With r²SCAN+rVV10, we obtain for Ca2MgSb2 [Cmc21] a mean phonon frequency (Ca) of 152 cm-1, a mean phonon frequency (Mg) of 227 cm-1 and a mean phonon frequency (Sb) of 101 cm-1.
Calculations on Ga₂SrTe₄ [Cccm, no. 66] with r²SCAN+rVV10 yield a mean phonon frequency (Sr) of 90 cm-1, a mean phonon frequency (Ga) of 161 cm-1 and a mean phonon frequency (Te) of 100 cm-1.